Computed values

Li4TcO4 (P-1)
functional: r2SCAN meta-GGA
electron effective mass: 22.00 m0

monoclinic Rb2YPuO4 (P2/m)
functional: r2SCAN meta-GGA
electron effective mass: 0.87 m0

rhombohedral Rb4CePu3S8 (R-3m)
functional: r2SCAN+rVV10
electron effective mass: 24.00 m0

rhombohedral Na3In3OsO8 (R-3m)
functional: r2SCAN meta-GGA
electron effective mass: 7.20 m0

monoclinic Ca2GaIrO6 (P2_1/c)
functional: r2SCAN meta-GGA
electron effective mass: 7.90 m0

tetragonal aluminium selenide (I4_1md)
functional: r2SCAN+rVV10
electron effective mass: 0.36 m0

monoclinic C3S2Cl4 (P2_1/c)
functional: r2SCAN+rVV10
electron effective mass: 3.00 m0

orthorhombic EuCuScSeS2 (Cmcm)
functional: r2SCAN meta-GGA
electron effective mass: 1.10 m0